| formula | space group | case | theory | adsorption energy of whole H2 by a learned potential, which relaxed the structures [eV] |
|---|---|---|---|---|
| YRh2Si2 | I4/mmm, no. 139 | (001) facet | PET-MAD | -0.08 |